Computed values

amorphous SiO2 surface bearing 4.1 OH groups per nm², reaction O-H* + Mn(iPr-amd)2 → O-Mn(iPr-amd)* + HiPr-amd (Mn(iPr-amd)2 = bis(N,N'-diisopropylacetamidinato)manganese) at a full inhibitor layer of (dimethylamino)trimethylsilane (bound by SiMe3(NMe2) + H* → SiC3H9* + C2H7N; 2.8 per nm²), less one molecule per cell,, surface cell area 1.45 nm²
functional: r2SCAN+rVV10
remark: one patch of a glass that a learned potential made; the slab has a lower form
Bader charge of the reacting O atom at the transition state: -1.53 e
Bader charge of the reacting H atom at the transition state: 0.62 e
Bader charge of the reacting Mn atom at the transition state: 1.43 e
Bader charge of the reacting N atom at the transition state: -1.30 e

bare Ir(111) surface, reaction Hf(NMe2)4 → C8H23HfN4* + H* (by C-H scission; Hf(NMe2)4 = tetrakis(dimethylamido)hafnium) at a full inhibitor layer of (dimethylamino)trimethylsilane (bound by SiMe3(NMe2) → SiC5H14N* + ½ H2; 1.9 per nm²), 1.59 nm² supercell, gas pressure 10 Pa
functional: transition-state theory on r2SCAN+rVV10
remark: not checked against measurements; assumes that the H is carried off; with estimated vibrations
log10 of the net rate per site in s⁻¹, ignoring competing reactions (150 °C): -9.8
log10 of the net rate per site in s⁻¹, ignoring competing reactions (250 °C): -9.4
log10 of the net rate per site in s⁻¹, ignoring competing reactions (350 °C): -9.1

bare Ru(0001), reaction HfCp(NMe2)3 → C11H22HfN3* + H* (by C-H scission; HfCp(NMe2)3 = (cyclopentadienyl)tris(dimethylamido)hafnium) at a full inhibitor layer of (dimethylamino)trimethylsilane (bound by SiMe3(NMe2) → SiC5H14N* + ½ H2; 1.9 per nm²), 1.57 nm² cell
functional: optB88-vdW//r2SCAN+rVV10
remark: not checked against measurements; an unconfirmed saddle; the inhibitors move aside, over an unknown barrier
activation barrier (from the adsorbed state): 1.25 eV

bare W(110) surface, dichlorobis(cyclopentadienyl)hafnium adsorbed on a full inhibitor layer of butanethiol (bound by BuSH → C4H9S* + ½ H2; 6.1 per nm²), less one molecule per cell,, surface cell area 1.48 nm²
functional: transition-state theory on rev-vdW-DF2//r2SCAN+rVV10
remark: not checked against measurements; the reference layer relaxed to a lower form; with estimated vibrations
log10 of the rate constant of molecular desorption in s⁻¹ (150 °C): 12.3

bare Co(0001) surface, reaction HfCp2Me2 → Hf(C5H5)2Me* + Me* (HfCp2Me2 = bis(cyclopentadienyl)dimethylhafnium), 0.84 nm² supercell, gas pressure 10 Pa
functional: transition-state theory on optB88-vdW//r2SCAN+rVV10
remark: r2SCAN+rVV10 missed its lab check on sticking probabilities; an approximate top, which may be no true saddle; crowded by its periodic images; with estimated vibrations
log10 of the rate constant of the reaction from the adsorbed state in s⁻¹ (250 °C): 10.6

bare C54-TiSi2(001), H2 adsorbed on a full inhibitor layer of trimethoxy(propyl)silane (bound by Si(nPr)(OMe)3 → SiC5H13O2* + CH3O*; 1.3 per nm²), 1.57 nm² cell, gas at 10 Pa
functional: transition-state theory on r2SCAN+rVV10
remark: this method missed its lab check on layers' densities and losses; the slab has a lower form
log10 of the equilibrium fractional coverage by the intact molecule, ignoring reactions (250 °C): -7.0

amorphous HfO2 surface bearing 6.7 OH groups per nm², reaction O-H* + HfCl4 → O-HfCl3* + HCl at a full inhibitor layer of trichloro(propyl)silane (bound by Si(nPr)Cl3 + H* → SiC3H7Cl2* + HCl; 2.5 per nm²), less one molecule per cell,, surface cell area 1.19 nm²
functional: r2SCAN+rVV10
remark: one patch of a glass that a learned potential made
reacting H-Cl distance at the transition state: 1.38 Å
reacting Hf-O distance at the transition state: 2.16 Å
reacting O-H distance at the transition state: 1.48 Å
reacting Hf-Cl distance at the transition state: 3.07 Å

bare Cu(111), reaction [C2H3O2]* + Hf(OiPr)4 → OiPr* + [C2H3O2]Hf(OiPr)3* (Hf(OiPr)4 = tetraisopropoxohafnium) at a full inhibitor layer of acetic acid (bound by AcOH → C2H3O2* + ½ H2; 6.7 per nm²), less one molecule per cell,, 1.48 nm² cell
functional: optB88-vdW//r2SCAN+rVV10
remark: not checked against measurements
reaction energy (from the separated reactants to the adsorbed products): -1.05 eV

amorphous Al2O3 surface bearing 7.2 OH groups per nm², MoO2Cl2 adsorbed on a full inhibitor layer of trimethoxy(phenyl)silane (bound by SiPh(OMe)3 + H* → SiC8H11O2* + CH4O; 1.8 per nm²), 1.11 nm² supercell, gas pressure 10 Pa
functional: transition-state theory on optB88-vdW//r2SCAN+rVV10
remark: not checked against measurements; one patch of a glass that a learned potential made; the slab has a lower form; with estimated vibrations
log10 of the equilibrium fractional coverage by the intact molecule, ignoring reactions (400 °C): -8.5

bare TaN(100) (cubic, distorted), MoCl5 adsorbed on a full inhibitor layer of pyridine (bound by pyridine → C5H4N* + ½ H2; 5.2 per nm²), less one molecule per cell,, surface cell area 1.54 nm²
functional: transition-state theory on optB88-vdW//r2SCAN+rVV10
remark: not checked against measurements; each molecule is taken to wait as the bound ion; its electronic state is in doubt; the adsorbed precursor is ionized, so this holds only at about one per cell; the ideal slab's distortion is peculiar to this cell; with estimated vibrations
Arrhenius activation energy of molecular desorption (400 °C): 2.08 eV
log10 of the rate constant of molecular desorption in s⁻¹ (250 °C): -3.2
log10 of the rate constant of molecular desorption in s⁻¹ (400 °C): 1.3
log10 of the rate constant of molecular desorption in s⁻¹ (550 °C): 4.1

a-MoO3 with 4.1 OH/nm² (Mo native oxide model), reaction O-H* + RuCp2 → O-Ru(C5H5)* + CpH (RuCp2 = bis(cyclopentadienyl)ruthenium), 1.46 nm² supercell, gas pressure 10 Pa
functional: transition-state theory on optB88-vdW//r2SCAN+rVV10
remark: r2SCAN+rVV10 missed its lab check on sticking probabilities; a structure isn't fully relaxed; an electron probably moves on adsorption; an upper limit; from a constrained structure, not a true saddle; its electronic state is in doubt; one patch of a glass that a learned potential made; the adsorbed molecule is an ion; with estimated vibrations
log10 of the net rate per site in s⁻¹, ignoring competing reactions (150 °C): -11.3
log10 of the net rate per site in s⁻¹, ignoring competing reactions (250 °C): -8.3
log10 of the net rate per site in s⁻¹, ignoring competing reactions (350 °C): -7.0
log10 of the net rate per site in s⁻¹, ignoring competing reactions (450 °C): -6.0

Mo(110) + (2×1)-O(3-fold hollow) at θ = 1/2, tetrakis(dimethylamido)hafnium adsorbed, surface cell area 1.12 nm²
functional: r2SCAN+rVV10
remark: the adsorbed molecule has a nearly broken bond
shortest distance from the molecule's Hf to the surface's Mo: 3.10 Å